Calculated properties

Within DFT-PBEsol, Pb₂Hg₃S₄Se (space group Imm2) is found to have a formation enthalpy of -0.20 eV/atom. Within DFT-PBEsol, rhombohedral bismuth (strained +0.75% in shear between [11̄00] and [112̄0]) (remark: doubtful: the k-mesh, or the interpolation on it, may be too coarse) is found to have a N(E) within ~0.2 eV of E_F of 0.111 states/eV per atom. CsNa₂Bi (space group Fm3̄m) (constrained to the CsNa₂Sb lattice) was studied in DFT-PBEsol, where its Hill-averaged Poisson ratio equals 0.257, its polycrystalline longitudinal elastic wave velocity v_l equals 2.738 km/s, its S-wave velocity of the polycrystalline material equals 1.566 km/s and its elastic Debye temperature θ_D equals 163.4 K. Within DFT-r2SCAN, La₃ZnO (space group Pm3̄m) is found to have a length of lattice vector a of 5.018 Å, a crystal density of 6.548 g cm⁻³ and an average nearest-neighbour interatomic distance of 2.717 Å.